DFT results

Formula, Symmetry, System, Functional, Remark, Result
IrMo₂B₂, "Pnnm, orthorhombic", (010) surface, DFT-r2SCAN, -, surface energy σ 2.87 J m-2
Zn₄Rh₃Li, "I4/mmm, tetragonal", (116) surface, DFT-r2SCAN, -, vacuum work function 4.16 eV
Bi₄Au₃La₃, "I-43d, cubic", -, HSEsol, -, calculated minimum direct energy gap 0.84 eV; density ρ 11.37 g/cm^3; energy relative to the most stable decomposition products -80 meV atom⁻¹
Zn₂MgS₃, "Fdd2, orthorhombic", (100) surface, r2SCAN+rVV10, -, E_vac − E_VBM 6.44 eV
CsCl-type lithium auride, "Pm-3m, cubic", -, DFT-r2SCAN, -, net magnetization 0.00 μ_B/atom
samarium sesquitelluride, "Immm, orthorhombic", -, r2SCAN+rVV10, -, shear modulus G 21 GPa; modulus of elasticity in tension 51 GPa
Ru₆Nb₇B₈, "P6/m, hexagonal", (12-31) surface, DFT-r2SCAN, "on (12−31), next to Nb and Ru", activation barrier E_a for H₂O(ads) dissociation calculated with the r2SCAN functional 0.31 eV; DFT-r2SCAN energy of side-by-side H₂O dissociation products -2.45 eV; TS energy for H₂O bond scission calculated with the r2SCAN meta-GGA -0.725 eV
MnPt6Sb, Fm-3m, -, DFT-r2SCAN, -, shear modulus G 59 GPa; modulus of elasticity in tension 163 GPa
MnK₆Te₄, "P6₃mc, hexagonal", -, DFT-HSE06, -, calculated minimum direct energy gap 2.55 eV
bismuth selenide chloride, "Pnma, orthorhombic", -, r2SCAN+rVV10, -, formation energy -0.82 eV atom⁻¹
Rh₄CaNaGe₄, "P4/mmm, tetragonal", -, DFT-r2SCAN, -, density ρ 7.16 g/cm^3; energy relative to the most stable decomposition products 3 meV atom⁻¹; E_coh 4.75 eV atom⁻¹; DOS at the Fermi level 0.31 per eV per atom
FeCo5, Cmmm, -, DFT-r2SCAN, -, average energy of a set of vacancies 1.69 eV
lead lutetium tantalate, "I4/m, tetragonal", -, DFT-HSE06, -, formation energy -2.38 eV atom⁻¹
CsCl-type LiAg, Pm-3m, -, DFT-r2SCAN, -, shear modulus G 13.1 GPa; modulus of elasticity in tension 36 GPa
Ti₃Pb₂O₈, "C2/m, monoclinic", -, DFT-r2SCAN, -, volume 13.9 A^3/atom
Y2Ni5Cu5, Pmmm, (001) surface, the study of adsorption in BEEF-vdW (on RPBE's structures), -, Bayesian error estimate for the OH adsorption energy (BEEF-vdW) 0.32 eV; σ_BEEF-vdW(ΔE_ads(Cl)) 0.22 eV; BEEF-vdW ensemble spread of the difference between the Cl* and OH* binding energies 0.13 eV
Al₈Fe₄Ca, "I4/mmm, tetragonal", -, DFT-r2SCAN, -, volume 14.8 A^3/atom
fergusonite yttrium orthoniobate, "C2/c, monoclinic", -, r2SCAN+rVV10, -, net magnetization 0.00 μ_B/atom
lithium magnesium orthosilicate, "Pc, monoclinic", -, DFT-r2SCAN, -, density ρ 2.64 g/cm^3; energy relative to the most stable decomposition products -23 meV atom⁻¹; E_coh 5.43 eV atom⁻¹
RbNi3As2, C2/m, -, DFT-r2SCAN, -, density ρ 6.13 g/cm^3; energy relative to the most stable decomposition products 30 meV atom⁻¹; E_coh 3.75 eV atom⁻¹; DOS at the Fermi level 0.60 per eV per atom
MgGaO(BO3), Pnma, -, DFT-r2SCAN, -, volume 9.4 A^3/atom
Pd₂La₂O₅, "P4₂/m, tetragonal", "V_O[0] defect, O-rich", DFT-r2SCAN, -, defect formation energy 3.55 eV
mullite-type Ga₄Bi₂O₉, -, -, NEVPT2, -, position of the Cr³⁺ ⁴T_2 absorption band 2.226 eV; Cr³⁺ ⁴T1(F) band energy 3.25 eV
gadolinium triiodide, "C2/m, monoclinic", -, r2SCAN+rVV10, -, interlayer sliding barrier 1.29 meV/Å^2
SrMgP3O2N5, P21/c, -, "an estimate of Ce³⁺'s light (r2SCAN+U ΔSCF and a learned potential's force constants, scaled to measurement)", -, est. Ce(III) 5d-to-4f transition energy in emission 3.54 eV
InLa₄Te₃, "I4/mmm, tetragonal", (001) surface, DFT-r2SCAN, "on the La2InTe side of (001), O next to La, H to In and La", activation barrier E_a for H₂O(ads) dissociation calculated with the r2SCAN functional 0.55 eV; DFT-r2SCAN energy of side-by-side H₂O dissociation products -1.51 eV; TS energy for H₂O bond scission calculated with the r2SCAN meta-GGA -0.212 eV
Nb₃Sr₂Li₂O₁₀, "I4/mmm, tetragonal", -, DFT-r2SCAN, -, calculated bandgap 0.00 eV
Na2CdGeS4, I-4, (301) surface, DFT-r2SCAN, -, surface energy σ 0.43 J m-2
Sn₂BeMgAs₄, "I-4, tetragonal", start: r²SCAN, GW (G0W0@r2SCAN), -, calculated bandgap 1.41 eV
Mn2Ir, Cmmm, -, DFT-r2SCAN, -, formation energy -0.42 eV atom⁻¹
Al₁₅Zn₁₆BiO₁₆N₁₆, "Cm, monoclinic", -, r2SCANh, -, net magnetization 0.00 μ_B/atom
IrFeO₄, "Cmmm, orthorhombic", -, r2SCANh, -, largest local moment 3.93 Bohr magnetons; magnetisation μ_0M 0.00 T; energy of the lowest non-ferromagnetic order relative to the ferromagnetic state -7 meV per magnetic atom